DFT results

Crystal, Space group, Case, Theory, "dNN(Ru), bulk, q = 0 [Å]", "Lowdin charge of Ru, bulk defect in charge state 0 [e]", "Relaxation volume in the bulk, charge state 0 [Å3]"
Si, Fd-3m, "Ru on Si's site at the Frank partial of interstitial type, Burgers vector 1/3⟨111⟩, line along ⟨110⟩, fault plane (111), core structure: 5/7 ring, with every atom fourfold, one defect per 15.4 Å of line", DFT-r2SCAN, 2.31, 0.07, -2.9